Calculated properties

formula & symmetry & system & functional & remark & result \\
\hline
baddeleyite-type hafnium dioxide & - & Ti at the Hf position (Ti_{Hf}), charge -1, spin 1/2, about C1 symmetry, nucleus: Ti with 7 O at 2.03 to 2.32 Å, part of the defect and with the most spin & HSE06 & transition-metal guests' couplings missed their lab check; much of the isotropic part may be the PAW potential's error; the orbital term is left out, and may be large & isotropic hyperfine parameter a for ⁴⁷Ti 43.4 MHz \\
rutile TiO2 & P42/mnm & Cu on Ti's site, charge +2, spin 5/2, about C1 symmetry, nucleus: Ti with 6 O at 1.82 to 2.13 Å, 3.19 Å from the atom with the most spin & DD-PBE0 on HSE06 geometries & hardly checked against measurements for such a metal; a lower, rearranged state exists & isotropic hyperfine parameter a for ⁴⁷Ti 1.38 MHz; anisotropic HFCC b(⁴⁷Ti) in A∥ = A_iso + 2b -0.05 MHz \\
tetragonal strontium titanium oxide & I4/mcm, tetragonal & Al at the Ti position (Al_{Ti}), charge 0, spin 1/2, about C1 symmetry, nucleus: Ti with 6 O at 1.82 to 2.16 Å, 2.16 Å from the atom with the most spin & HSE06 & this charge is never the stable one; some of the distortion may be the host's own & isotropic hyperfine parameter a for ⁴⁷Ti 2.43 MHz; anisotropic HFCC b(⁴⁷Ti) in A∥ = A_iso + 2b -0.17 MHz; Voronoi atomic spin population ρ -0.020 electrons; atomic s spin population ρs (PAW sphere) -0.001 electrons; p-orbital spin population in the atom's PAW sphere -0.002 electrons; d-projected spin magnetization within the atom's PAW sphere -0.017 electrons \\
gallium mononitride (GaN) & - & Ti in an interstitial position (Ti_{i}), charge +3, spin 1/2, about Cs symmetry, nucleus: Ti with 6 N at 1.83 to 2.68 Å and 5 Ga at 2.46 to 2.58 Å, part of the defect and with the most spin & DD-PBE0 on HSE06 geometries & transition-metal guests' couplings missed their lab check; much of the isotropic part may be the PAW potential's error; the orbital term is left out, and may be large & isotropic hyperfine parameter a for ⁴⁷Ti 37.6 MHz \\
monoclinic zirconium oxide & P21/c, monoclinic & Ti at the Zr position (Ti_{Zr}), charge +1, spin 1/2, about C1 symmetry, nucleus: Ti with 7 O at 1.86 to 2.29 Å, part of the defect, 2.07 Å from the atom with the most spin & DD-PBE0 on HSE06 geometries & transition-metal guests' couplings missed their lab check; a lower, rearranged state exists; much of the isotropic part may be the PAW potential's error; the orbital term is left out, and may be large & isotropic hyperfine parameter a for ⁴⁷Ti 3.08 MHz \\
disilicon dinitride oxide (Si2N2O) & Cmc21, orthorhombic & Ti at the Si position (Ti_{Si}), charge -2, spin 1, about C1 symmetry, nucleus: Ti with 1 O at 1.91 Å and 3 N at 2.05 to 2.08 Å, part of the defect and with the most spin & PBEsol on HSE06 geometries & transition-metal guests' couplings missed their lab check; this charge is never the stable one; the ground state is unsure; much of the isotropic part may be the PAW potential's error; the orbital term is left out, and may be large & isotropic hyperfine parameter a for ⁴⁷Ti 20.8 MHz \\
β-Si3N4 & P63/m & interstitial Ti, charge 0, spin 1, about Ci symmetry, nucleus: Ti with 6 N at 2.44 to 2.46 Å and 6 Si at 2.71 to 2.81 Å, part of the defect and with the most spin & DD-PBE0 on HSE06 geometries & transition-metal guests' couplings missed their lab check; this charge is never the stable one; much of the isotropic part may be the PAW potential's error; the orbital term is left out, and may be large & isotropic hyperfine parameter a for ⁴⁷Ti -12.5 MHz \\